[DFT (r2SCAN)] potassium calcium antimonide (KCaSb) (P63/mmc): density = 3.48 g/cm³, energy above competing phases = 66 meV/atom, cohesive energy = 2.75 eV/atom